Simulation summary

AgCl₄HgNa in Imma | r²SCAN+rVV10 | electric field gradient (EFG) V_zz at mercury nuclei: 30.0 ×10²¹ V/m² | mercury electric field gradient (EFG) asymmetry parameter: 0.86 | magnitude of the Hg quadrupole coupling constant: 281 MHz | Hg NQR frequency ν_NQR (highest line): 157 MHz
Ba2Au6ZnGa in R-3m | DFT-r2SCAN | electric field gradient (EFG) V_zz at gold nuclei: -23.2 ×10²¹ V/m² | gold electric field gradient (EFG) asymmetry parameter: 0.39
MnIr3 in Pm-3m | DFT-r2SCAN | electric field gradient (EFG) V_zz at iridium nuclei: -6.01 ×10²¹ V/m² | iridium electric field gradient (EFG) asymmetry parameter: 0.00
Ba₅Si in C2/m | DFT-r2SCAN | electric field gradient (EFG) V_zz at silicon nuclei: -2.56 ×10²¹ V/m² | silicon electric field gradient (EFG) asymmetry parameter: 0.29
Cl₅HgNp in P-1 | r²SCAN+rVV10 | electric field gradient (EFG) V_zz at mercury nuclei: -39.3 ×10²¹ V/m² | mercury electric field gradient (EFG) asymmetry parameter: 0.25 | magnitude of the Hg quadrupole coupling constant: 368 MHz | Hg NQR frequency ν_NQR (highest line): 186 MHz
AuRu₃Sc₄ in P4/mmm | DFT-r2SCAN | electric field gradient (EFG) V_zz at gold nuclei: 5.33 ×10²¹ V/m² | gold electric field gradient (EFG) asymmetry parameter: 0.00 | magnitude of the Au quadrupole coupling constant: 70.4 MHz | Au NQR frequency ν_NQR (highest line): 35.2 MHz
O₃OsPb in Fd-3m | DFT-r2SCAN | electric field gradient (EFG) V_zz at osmium nuclei: -10.7 ×10²¹ V/m² | osmium electric field gradient (EFG) asymmetry parameter: 0.62 | magnitude of the Os quadrupole coupling constant: 222 MHz | Os NQR frequency ν_NQR (highest line): 118 MHz
AuInP₂ in C2/m | DFT-r2SCAN | electric field gradient (EFG) V_zz at gold nuclei: -36.9 ×10²¹ V/m² | gold electric field gradient (EFG) asymmetry parameter: 0.23 | magnitude of the Au quadrupole coupling constant: 488 MHz | Au NQR frequency ν_NQR (highest line): 246 MHz